Cr$_{3}$VW$_{2}$ (P4/mmm), (110)-oriented surface, film thickness 4.2 Å / GGA-PBEsol / γ$_{surf}$: 3.39 J/m2
Cl$_{3}$RbSr (Pnma), (001)-oriented surface, film thickness 7.6 Å / PET-MAD-S 1.6 (machine-learned potential) / γ$_{surf}$: 0.29 J/m2
AsRu$_{5}$Ta$_{2}$ (Pbam), (100)-oriented surface, film thickness 5.4 Å / HSE (remark: doubtful: it includes the strain energy of another functional's geometry) / γ$_{surf}$: 2.85 J/m2
N$_{3}$Ti$_{4}$ (I4/mmm), (100)-oriented surface, film thickness 6.3 Å / PET-MAD-S 1.6 (machine-learned potential) / γ$_{surf}$: 1.91 J/m2